Computed values

| crystal | symmetry | method | lowest optical phonon at the zone centre (negative if imaginary) [cm⁻¹] |
|---|---|---|---|
| Al3InN2As2 | P3m1 | GGA-PBEsol | 47.37 |